Simulation summary

* substitutional Pd on one Si site 4.2 Å below the Si-terminated TaSi2(10-12) surface: rev-vdW-DF2 Pd height above the topmost atoms of the clean surface -4.05 angstrom, Pd displacement from the ideal lattice site 0.12 angstrom, shortest d(Pd–Si) 2.50 angstrom, shortest d(Pd–Ta) 2.72 angstrom, partial charge on Pd from Bader analysis -0.84 e, maximum displacement of the host atoms 0.24 angstrom